Calculated properties

At the r2SCAN level, IrOsO4 (iridium osmium oxide) in Cmmm, #65 shows a net spin moment of 0.00 μB/atom.
According to BEEF-vdW, NaSrMoN3 (sodium strontium molybdenum nitride) in Cc, #9 has a net spin moment of 0.00 μB/atom.
According to r2SCAN, ZrNbTlC (zirconium niobium thallium carbide) in P-6m2, #187 has an E_form of -0.56 eV per atom.
According to r2SCAN+rVV10, Zr2S (zirconium sulfide) in P6_3/mmc, #194 has a fraction of incident solar radiation absorbed by a flat surface of 46 %, a −ε′/ε″ (633 nm) of 0.09, a reflectivity R(λ = 633 nm) of 54 %, a visible light transmittance of a film 10 nm thick of 29 % and an absolute reflectance anisotropy between polarizations at 633 nm of 11 points.
According to LDA, LiAlBr4 (lithium aluminum bromide) in Cmcm, #63 has a net spin moment of 0.00 μB/atom.
At the r2SCAN+rVV10 level, Cu5LaPO in I4/mmm, #139 shows a crystallographic density Dx of 7.39 g/cm^3, an energy relative to competing phases of 6 meV per atom, a cohesive energy of the solid of 4.91 eV per atom and an electronic density of states at the Fermi level N(EF) of 0.21 per eV per atom.
At the r2SCAN level, UNa2Te2O10 in C2/m, #12 shows a high-frequency relative permittivity of 3.55, a lowest optical phonon frequency of 69 cm⁻¹, a highest Γ-point phonon frequency including LO–TO splitting of 896 cm⁻¹ and a Na vibrational wavenumber (in phase with its own images) of 167 cm⁻¹.
At the r2SCAN+rVV10 level, Sc2PbTe (scandium lead telluride) in P-6m2, #187 shows a crystallographic density Dx of 6.69 g/cm^3, an energy relative to competing phases of 36 meV per atom, a cohesive energy of the solid of 4.45 eV per atom and an electronic density of states at the Fermi level N(EF) of 0.33 per eV per atom.